CuCl2(001), reaction Cu(CO)* + CO(g) → Cu(CO)2* at a top Cu atom (originally bonded to 4 Cl), 1.67 nm² cell by r2SCAN+rVV10 (remark: not checked against measurements; a lower magnetic state may exist; an electron also moves, which the equation doesn't show; its electronic state is in doubt) -> ΔE_rxn for the ligand-uptake step -0.29 eV
niobium–lutetium neutral-atom pair in isolation, putative electronic ground state by scalar-relativistic r2SCAN -> highest occupied molecular orbital (HOMO) energy at r = 0.8 Å -5.18 eV, highest occupied molecular orbital (HOMO) energy at r = 0.9 Å -4.91 eV, highest occupied molecular orbital (HOMO) energy at r = 1 Å -4.62 eV, highest occupied molecular orbital (HOMO) energy at r = 1.1 Å -4.45 eV, highest occupied molecular orbital (HOMO) energy at r = 1.2 Å -3.75 eV, highest occupied molecular orbital (HOMO) energy at r = 1.3 Å -3.32 eV
gas-phase negative ion formation via e⁻ + InH3 → InH2⁻ + H by r2SCAN-D4//ωB97X-D3(BJ) (remark: not checked against measurements) -> reaction threshold energy from thermochemistry at 0 K 1.62 eV
GaN (P63mc) with Zn on 6.25% of the Ga sites (2.7×10²¹ cm⁻³), periodic array of neutral dopants, at the undoped r2SCAN lattice, no spin-orbit coupling by TASK on r2SCAN geometries (remark: the same calculation in HSE06 missed its lab check) -> calculated band gap change of the undoped host at the same hole concentration in a jellium background 0.077 eV, absorption-edge blueshift for the pristine host with as many holes and a uniform compensating background 0.566 eV, m*h,opt of the undoped host at matched carrier density with jellium compensation 1.40 m_e, unscreened plasma energy of the undoped host at the same hole concentration with a jellium background 1.64 eV
diamond cubic silicon, interstitial iron atom paired with an indium substitutional, charge +1, spin 2, about Cs symmetry, nucleus: Si with 4 Si at 2.36 Å, 5.93 Å from the atom with the most spin, mean of 2 alike by r2SCAN on HSE06 geometries (remark: the isotropic part lacks core polarization) -> A_iso(²⁹Si) -4.19 MHz, anisotropic part b of the silicon-29 hyperfine interaction (where A∥ = a + 2b) -0.64 MHz
amorphous SiO2 with 4.1 Si-CH3 groups/nm², C atom (in C5H2F6O2; bonded to O and 2 C, and to C of the surface) of reacted hexafluoroacetylacetone (enol) (turned into C6H5F6O2 (with CH3 from the slab, on Si)), adsorbed at an areal density of 0.69/nm² by HSE06 ΔSCF on r2SCAN+rVV10 geometries (remark: its lab check passed, but had no case like this; one small patch, and a learned potential made the glass; other products may be lower) -> C 1s core-electron binding energy (CEBE) from the adsorbate-free substrate's vacuum level on a scale anchored to one measured line 293.08 eV
Al3Ni2(10-10) surface in P-3m1, No. 164, outer planes as cut: Al/AlNi/AlNi/Al at depths of 0.0/1.2/2.3/3.5 Å, axes: 4.0 × 4.0 × 4.9 Å by rev-vdW-DF2 (remark: not checked against measurements) -> surface energy (at mid-range chemical potentials) 1.68 J/m^2, surface energy (Al-poor limit) 1.76 J/m^2, surface energy (Al-rich limit) 1.59 J/m^2
second saddle point on the path by which water cleaves the Ge–Si bond of the SiGe model compound GeF3-SiH3 in aqueous solution, 3 further explicit waters, in pure water, associative path; at this point: Ge-Si breaks and 2 H transfers by B3LYP-D4/C-PCM -> interatomic distance r(Ge-Si) for the bond to the departing group 2.639 Å, imaginary-mode frequency νi (magnitude) 1207 cm-1
ruthenium metal in Fm-3m, No. 225, Ru-site Zn at the (111) ISF by r2SCAN (VASP) (remark: not checked against measurements; the reference site may not be converged) -> E_seg at the site nearest the fault plane, negative for binding 0.367 eV, ΔE_seg (most favorable site near the fault, negative = segregation favored) -0.084 eV
gas-phase ligand exchange Rh(acac)(cod) + BH3 → RhH(cod) + BH2OC(CH3)(CHC(CH3)(O)), acac: acetylacetonate, cod: 1,5-cyclooctadiene by ωB97X-D3(BJ) -> change in entropy from reactants to products at 298 K and 1 bar 36.4 J/(mol K), change in zero-point energy on reaction 10.1 kJ mol⁻¹
V3CAs in Cmcm, No. 63, at the r2SCAN equilibrium geometry, lattice constants ordered a < c < b by r2SCAN + SOC -> specific Sharvin conductance, (001) plane 0.597 ×10¹⁵ S/m², specific Sharvin conductance, (100) plane 0.630 ×10¹⁵ S/m², specific Sharvin conductance, (010) plane 0.458 ×10¹⁵ S/m², specific Sharvin conductance, (110) plane 0.617 ×10¹⁵ S/m², specific Sharvin conductance, (101) plane 0.655 ×10¹⁵ S/m², specific Sharvin conductance, (011) plane 0.588 ×10¹⁵ S/m²
low-density amorphous InGaZnO4 (5.24 g/cm³), In atom (neighbours O at 2.05, 2.07, 2.11, 2.15 and 2.17 Å; nearest metal Zn at 3.05 Å; 3.72 Å from the defect) at interstitial H (charge 0; as H on metal; nearest metals Zn at 1.8 Å, In at 2.7 Å, In at 3.0 Å, Zn at 3.4 Å and Zn at 3.5 Å) by HSE06 on r2SCAN geometries (remark: a learned potential made the glass; this method's Ga and In couplings were 30 to 70% too small in two measured radicals; the isotropic part lacks core polarization; this form is never the stable one in HSE06) -> isotropic hyperfine parameter a for In-115 -29.3 MHz, ¹¹⁵In A-tensor principal value (smallest by absolute value) -28.9 MHz, A_mid(¹¹⁵In) (hyperfine principal value of intermediate magnitude) -29.1 MHz, ¹¹⁵In A-tensor principal value (largest by absolute value) -30.0 MHz